Calculated properties

compound  space group  system  theory  transition level above valence band (+1/-1) [eV]  transition level below conduction band (+1/-1) [eV]
MgHgZn2Se4  I-42m  F on Se's site  r2SCAN+rVV10 with HSE06 band edges  1.37  0.61
IrPTe  Pbca  hydrogen interstitial defect (H$_{\mathrm{i}}$)  DD-RSH-CAM  0.92  0.42